First-principles data

PBE+D3(BJ) run on WReS3Se (space group No. 156) finished: ΔE_f = -0.57 eV/atom
MACE-MPA-0 (machine-learned potential) run on Sr2NbRuO6 (space group No. 87) finished: frequency of the lowest Γ-point optical mode (negative values denote imaginary frequencies) = -45.14 cm^-1
r2SCAN run on TiW (space group No. 65), (001) biaxial strain, ε = +2% finished: average DOS within approximately ±0.2 eV of the Fermi level = 1.268 states/eV per atom, average v_F = 4.175 10⁵ m/s, ΔE vs. the undeformed cell = 10.21 meV/atom, mean biaxial stress (tension positive) = 4.957 GPa
SevenNet-0 (machine-learned potential) run on NdAuPb (space group No. 164) finished: frequency of the lowest Γ-point optical mode (negative values denote imaginary frequencies) = 42.63 cm^-1
PBE run on bismuth tellurochloride, 2D form, uniaxial strain of +0.8% parallel to the shortest primitive vector finished: calculated min. direct gap = 1.832 eV
PBEsol run on CoAuAg2 (space group Pmm2), no spin (remark: doubtful) finished: average DOS within approximately ±0.4 eV of the Fermi level = 1.181 states/eV per atom
PBE run on TiSiC2 (space group No. 156) finished: crystal density = 3.506 g/cc, mean NN distance = 1.942 Å, length of lattice vector a = 3.212 Å, lattice parameter c = 10.60 Å, mean distance between the titanium site and the 4 closest atoms = 2.018 Å
PBEsol run on rocksalt magnesium sulfide (space group No. 225) finished: m_e* = 0.34 mₑ
r2SCAN run on ZnGaAlO4 (space group No. 74), (100) biaxial strain, ε = +4.5% finished: longest O bond length in the first coordination shell = 2.062 Å, ε_zz (z normal to the (100) plane) = -2.586 %
HSE06@PBE run on MgZnO2 (space group Pm) finished: calculated band gap = 3.56 eV [observed: Mg0.5Zn0.5O (alloy): band gap = 4.5 eV (film, metastable solid solution)]
PBE run on PtPdHg2 (space group No. 12) finished: calculated band gap = 0.00 eV
PBEsol run on Al5AsSb4 (space group R3m), -2% biaxial strain in the (0001) plane finished: cell volume per atom = 27.2 Å3/atom
PBEsol run on TaNb4C5 (space group C2/m), +1.5% uniaxial strain along [010] finished: longest C bond length in the first coordination shell = 2.241 Å, average Poisson strain = -0.369 %
PBEsol run on Y3Sc4N7 (space group C2/m) finished: cell volume per atom = 12.5 Å3/atom
HSE06 run on ordered Ge0.25Si0.75O2 (space group No. 12), uniaxial strain ε = +2% along [001] finished: calculated band gap = 5.76 eV
PBE run on SrFe2ZrO6 (space group Imm2) finished: net spin moment = 0.63 μ_B/atom
PBEsol run on PtPdNi2Si4 (space group No. 6) finished: length of lattice vector a = 5.336 Å, unit-cell parameter b = 3.430 Å, lattice parameter c = 11.62 Å, crystal density = 8.297 g/cc, mean NN distance = 2.331 Å, angle between the a and c axes of the conventional cell = 90.27 °
PBEsol run on Mn2OSe (space group P-4m2), +2% biaxial strain in the (001) plane, other dimensions held finished: net spin moment = 0.00 μ_B/atom
PBEsol run on NiCu (space group No. 187) finished: average v_F = 3.474 10⁵ m/s, direction-averaged ω_p = 5.472 eV, Drude ħω_p (ab-plane component) = 5.860 eV, c-axis Drude plasma frequency = 4.600 eV, orientationally averaged ρλ figure of merit = 6.723 10⁻¹⁶ Ω m², in-plane ρ_0 × λ (⊥ c) = 5.694 10⁻¹⁶ Ω m²
AM05 run on B2 lithium auride, [001]–[110] shear strain: +4.5% (remark: doubtful) finished: average v_F = 8.770 10⁵ m/s
r2SCAN+rVV10 run on SnSiGeO6 (space group No. 1), (001)-plane biaxial strain: -4.5%, cell clamped out of plane finished: m_e* = 0.44 mₑ
PW91 run on BeY3PS4 (space group No. 215), (001) biaxial strain, ε = -3% finished: ΔE vs. the undeformed cell = 13.34 meV/atom, mean biaxial stress (tension positive) = -3.199 GPa
PBE run on ordered Sn0.25Si0.75O2 (space group No. 5) finished: cell volume per atom = 15.4 Å3/atom
GW (G0W0 from PBE) run on GeSiO4 (space group Cmmm), on the lattice of SnSiO4 finished: calculated band gap = 2.42 eV
PBEsol run on Zn2InGaO5 (space group No. 194) finished: cell volume per atom = 11.8 Å3/atom
rev-vdW-DF2 run on SnGeS2 (space group R3m) finished: frequency of the lowest Γ-point optical mode (negative values denote imaginary frequencies) = 53.33 cm^-1
PBEsol run on Ti2Rh5Co2Al5 (space group No. 99) finished: cell volume per atom = 13.0 Å3/atom
HSE06 run on ilmenite-type manganese metagermanate, uniaxial strain ε = -1.2% along [0001] finished: net spin moment = 0.00 μ_B/atom
rev-vdW-DF2 run on hexagonal boron nitride, uniaxial strain ε = -1.5% along [0001] (remark: doubtful) finished: reciprocal of the direction-averaged inverse hole effective mass = 1.030 mₑ
PW91 run on CuTaS3 (space group No. 62), (001)-plane biaxial strain: +2.4%, cell clamped out of plane finished: reciprocal of the direction-averaged inverse hole effective mass = 1.186 mₑ
PBEsol run on MnFePd3Ni3 (space group No. 47), at 3 GPa finished: average DOS within approximately ±0.2 eV of the Fermi level = 0.676 states/eV per atom, electron spin polarization in an energy window around E_F = -36.52 %, max. atomic spin moment m_s = 3.598 Bohr magnetons
LAK run on Zn4As2S (space group No. 156) finished: calculated band gap = 0.00 eV